Task: estimate the GGA-PBEsol result for O(i) (q = 0) in rhombohedral ordered Ga0.5Al1.5O3 (R3, #146) (40-atom simulation cell).
Answer: maximum displacement of a host atom from its unrelaxed position 0.746 angstrom

Task: estimate the r2SCAN+D3(BJ) result for Te(i) (q = 0) in trigonal HfPtSe2Te2 (P3m1, #156) (24-atom simulation cell).
Answer: maximum displacement of a host atom from its unrelaxed position 0.341 angstrom

Q: What does PBE+D3(BJ) give for Sb(i) (q = 0) in monoclinic BiSb3SeTe5 (Cm, #8) (30-atom simulation cell)?
A: The maximum displacement of a host atom from its unrelaxed position is 0.868 angstrom.

Q: What does GGA-PBEsol give for a neutral B interstitial in CsRbB2C14 (Cm) (36-atom cell)?
A: The maximum displacement of a host atom from its unrelaxed position is 0.704 angstrom.

Task: estimate the GGA-PBEsol result for O(i) (q = 0) in trigonal Se (27-atom simulation cell).
Answer: maximum displacement of a host atom from its unrelaxed position 0.360 angstrom

Task: estimate the GGA-PBEsol result for Al(i) (q = 0) in orthorhombic InBAlAs3 (Imm2, #44) (30-atom simulation cell).
Answer: maximum displacement of a host atom from its unrelaxed position 1.387 angstrom

Q: What does GGA-PBE give for a neutral O vacancy (4-fold site) in M'-YTaO4 (P2/c) (24-atom cell)?
A: The maximum displacement of a host atom from its unrelaxed position is 0.099 angstrom.

Q: What does r²SCAN give for a neutral C interstitial in Ta2NbC3 (P-3m1) (24-atom cell)?
A: The maximum displacement of a host atom from its unrelaxed position is 0.280 angstrom.

Q: What does GGA-PBE give for O(i) (q = 0) in fcc Pd (27-atom simulation cell)?
A: The maximum displacement of a host atom from its unrelaxed position is 0.223 angstrom.

Task: estimate the GGA-PBEsol result for V(O) (q = 0) (4-fold site) in tetragonal ordered Hf0.5Zr0.25Ti0.25O2 (I-42m, #121) (24-atom simulation cell).
Answer: maximum displacement of a host atom from its unrelaxed position 0.230 angstrom

Task: estimate the GGA-PBEsol result for O(i) (q = 0) in hexagonal InAlO3 (P63/mmc, #194) (30-atom simulation cell).
Answer: maximum displacement of a host atom from its unrelaxed position 0.750 angstrom

Task: estimate the GGA-PBEsol result for Li(i) (q = 0) in monoclinic BaTiO3 (Pm, #6) (30-atom simulation cell).
Answer: maximum displacement of a host atom from its unrelaxed position 0.377 angstrom

Q: What does r²SCAN give for H(i) (q = 0) in tetragonal Ba3HfSn2O9 (P4/mmm, #123) (30-atom simulation cell)?
A: The maximum displacement of a host atom from its unrelaxed position is 0.302 angstrom.

Q: What does GGA-PBE give for a neutral Ti vacancy in gamma-TiCu (P4/nmm) (32-atom cell)?
A: The maximum displacement of a host atom from its unrelaxed position is 0.232 angstrom.

Q: What does r²SCAN give for Sn(i) (q = 0) in monoclinic ordered Zr0.5Ti0.5SnS4 (C2/m, #12) (24-atom simulation cell)?
A: The maximum displacement of a host atom from its unrelaxed position is 0.248 angstrom.

Q: What does GGA-PBEsol give for a neutral O interstitial in HfZrO4 (P-4m2) (48-atom cell)?
A: The maximum displacement of a host atom from its unrelaxed position is 0.754 angstrom.